DFT results

crystal  symmetry  method  result
ordered Ba<sub>0.5</sub>Ca<sub>0.5</sub>SnO<sub>3</sub>  I-42m  r²SCAN+D3(BJ)-ATM  formation energy -2.48 eV/atom
GaAl<sub>2</sub>PAs<sub>2</sub>  P3m1  DFT-PBEsol  lattice constant a 3.963 Å; lattice constant c 9.700 Å; density 3.832 g/cm³; mean distance to the nearest neighbour 2.411 Å; shortest distance between two atoms 2.375 Å